With r²SCAN on r²SCAN+rVV10 geometries, we obtain for a surface O atom (bonded to Si; accepting an H bond from N, accepting an H bond from O; 0.1 Å below the adsorbate-free surface's top heavy atom) beside reacted HNEt2 (turned into C4H12N (with H from the slab, with no bond to the surface)) on a-SiO$_{2}$ functionalized with OH at 4.1 groups/nm² (surface coverage 0.69 nm⁻²) (remark: one small patch, and a learned potential made the glass; the surface is metastable, as it has a lower form; other products may be lower) a Bader effective charge of oxygen in the ground state of -1.50 e and an O Bader charge (core-hole state, incl. hole charge) of -0.83 e.